| compound | symmetry | case | theory | remark | result |
|---|---|---|---|---|---|
| Ga₃PtMg | I4mm | - | vdW-DF-cx | - | calculated bandgap energy 0.00 eV |
| FeNb₈S₉ | P1 | intermediate pair | DFT-r2SCAN | doubtful: the cells may be in different spin or electronic states, so their differences needn't come from the stated change | pair interaction energy E_int (negative values indicate attraction) 0.243 eV |
| Cu₄AgGd | F-43m | Mn_Cu, site fraction 1/16 | optPBE-vdW | doubtful: it includes the strain energy of another functional's geometry | ΔE_sub 0.64 eV |
| Ta₂Sr₄PN₅ | C2/c | two widely spaced dopants | HSE12s | doubtful: it includes the strain energy of another functional's geometry | pair interaction energy E_int (negative values indicate attraction) -0.510 eV |